Calculated properties

compound; space group; functional; minimum optical phonon frequency ω_min at the Γ point (imaginary modes negative) [cm^-1]
ordered ZnSn0.5Ge0.5N2; Pmn2_1, No. 31; PET-MAD-S 1.6 (machine-learned potential); 108.3